DFT results

Formula; Symmetry; System; Theory; Remark; Result
MgWPt2; P4/mmm, #123; neutral antisite platinum on the magnesium sublattice, 32-atom simulation cell, with respect to the elemental phases; MS0; doubtful: it includes the strain energy of another functional's geometry; E_form 0.17 eV
Mg2WRh3; P4/mmm, #123; magnesium-site lead, on 1 of 8 sublattice sites; r²SCAN+SOC; -; density of states N(E) averaged over approximately E_F ± 0.4 eV 0.547 states/eV per atom
BaSrAl2; Cmcm, #63; (1 1 0)-oriented surface, thickness t = 8.8 Å; rev-vdW-DF2; doubtful: it includes the strain energy of another functional's geometry; surface energy per unit area 0.71 J/m^2
Ti3FeRh2; P4/mmm, #123; -; LDA; -; density of states N(E) averaged over approximately E_F ± 0.2 eV 0.960 states/eV per atom